Computed values

ωB97M-V//r2SCAN+rVV10 predicts that the reaction Mg* + 2 F* + 2 Si(CH3)3(OCH3)(g) → Mg vacancy + Mg(OCH3)2(g) + 2 SiF(CH3)3(g) at a top Mg atom (originally bonded to 5 F) on MgF2(110) (1.58 nm² cell) (remark: r2SCAN+rVV10 missed its lab check on which materials etch) has a ΔE_rxn per atom removed (overall reaction) of 6.26 eV. ωB97M-V//r2SCAN+rVV10 gives the reaction Ga* + 3 F* + 2 HI(g) → GaFI2(g) + 2 HF(g) at the added Ga atom (originally bonded to 6 F) on GaF₃(01-12) with a single extra GaF₃ formula unit (2.01 nm^2 surface supercell) (remark: r2SCAN+rVV10 missed its lab check on which materials etch) a ΔE_rxn per atom removed (overall reaction) of 1.60 eV. RPBE//r2SCAN+rVV10 predicts that the reaction Y* + 3 CH3COOH(g) → Y vacancy holding 3 H + Y(CH3COO)3(g) at a top Y atom (originally bonded to 5 O) on clean Y₂O₃(111) surface of the bixbyite phase (1.94 nm^2 surface supercell) (remark: r2SCAN+rVV10 missed its lab check on which materials etch) has a ΔE_rxn per atom removed (overall reaction) of -1.10 eV. rev-vdW-DF2//r2SCAN+rVV10 gives the reaction In* + 3 F* + 2 THF(g) → In vacancy + InF3(THF)2(g) at a top In atom (originally bonded to 3 O and 3 F) on fluorinated bixbyite In2O3(111), with 3.4 F per nm² (1.78 nm² cell) (remark: not checked against measurements) a ΔE_rxn per atom removed (overall reaction) of 3.47 eV. ωB97M-V//r2SCAN+rVV10 predicts that the reaction Sc* + 3 F* + Si(CH3)3(OCH3)(g) → Sc vacancy + ScF2(OCH3)(g) + SiF(CH3)3(g) at a top Sc atom (originally bonded to 6 F) on six-coordinated surface site of ScF₃(100) (1.62 nm^2 surface supercell) (remark: r2SCAN+rVV10 missed its lab check on which materials etch; includes a rearrangement of the surface; the vacancy's form may be peculiar to r2SCAN+rVV10) has a ΔE_rxn per atom removed (overall reaction) of 4.56 eV. r2SCAN+rVV10 gives the reaction Al* + 3 F* + 3 Hdmae(g) → Al(dmae)3(g) + 3 HF(g) (dmae = 2-dimethylaminoethoxide) at the added Al atom (originally bonded to 5 F) on α-AlF₃(01-12) with a single AlF₃ ad-unit (1.92 nm^2 surface supercell) (remark: this method missed its lab check on which materials etch) a ΔE_rxn per atom removed (overall reaction) of 3.28 eV. ωB97M-V//r2SCAN+rVV10 gives the reaction Hf* + 4 F* + 4 SiBr4(g) → HfBr4(g) + 4 SiFBr3(g) at the added Hf atom (originally bonded to 6 F) on HfF₄(100) with a single extra HfF₄ formula unit (1.52 nm^2 surface supercell) (remark: r2SCAN+rVV10 missed its lab check on which materials etch) a ΔE_rxn per atom removed (overall reaction) of 0.79 eV. r2SCAN+rVV10 gives the reaction Sn* + 4 F* + 3 Si(CH3)3(OCH3)(g) → Sn vacancy + SnF(OCH3)3(g) + 3 SiF(CH3)3(g) at a top Sn atom (originally bonded to 6 F) on SnF₄ surface with (001) orientation (1.65 nm^2 surface supercell) (remark: this method missed its lab check on which materials etch) a ΔE_rxn per atom removed (overall reaction) of 3.77 eV. HSE06-D3(BJ)//r2SCAN+rVV10 predicts that the reaction Ti* + 4 F* + HI(g) → Ti vacancy + TiF3I(g) + HF(g) at a top Ti atom (originally bonded to 4 O and 2 F) on anatase TiO₂(101) after fluorination to 10.3 F nm⁻² (1.16 nm^2 surface supercell) (remark: r2SCAN+rVV10 missed its lab check on which materials etch) has a ΔE_rxn per atom removed (overall reaction) of 3.89 eV. r2SCAN+rVV10 gives the reaction Hf* + 4 F* + 3 Ga(NMe2)3(g) → Hf vacancy + HfF(NMe2)3(g) + 3 GaF(NMe2)2(g) at a top Hf atom (originally bonded to 6 F) on HfOF₂ in amorphous form (1.39 nm^2 surface supercell) (remark: this method missed its lab check on which materials etch; one site of one small amorphous model) a ΔE_rxn per atom removed (overall reaction) of 4.19 eV. rev-vdW-DF2//r2SCAN+rVV10 predicts that the reaction Zr* + 4 F* + N2H4(g) → Zr vacancy + ZrF4(N2H4)(g) at a top Zr atom (originally bonded to 6 F; already out on the surface, 6.4 Å from its lattice site) on fluorinated monoclinic ZrO2(-111), with 18.0 F per nm² (in a rebuilt form of the surface, 1.33 nm² cell) (remark: not checked against measurements; the surface has many rebuilt forms, and lower ones may exist; the surface is metastable, as it has a lower form) has a ΔE_rxn per atom removed (overall reaction) of 1.04 eV. r2SCAN+rVV10 predicts that the etch reaction CuCl(s) + pyridine(g) → CuCl(py)(g) (py = pyridine) of periodic bulk crystal of CuCl (space group F-43m) has a ΔE_rxn per atom removed (overall reaction) of 0.38 eV.